First-principles data

Task: estimate the r²SCAN on HSE06 geometries result for B on the N site neighboring B on the N site in h-BN (at the measured lattice, charge -1, spin 1/2, about Cs symmetry, nucleus: B with 4 B at 1.56 to 1.82 Å, part of the defect and with the most spin, mean of 2 alike) (remark: in a test radical the isotropic part was over 25% off the all-electron value).
Answer: ¹¹B Fermi contact term A_iso 8.42 MHz and ¹¹B anisotropic hyperfine constant b (A∥ = a + 2b) 13.8 MHz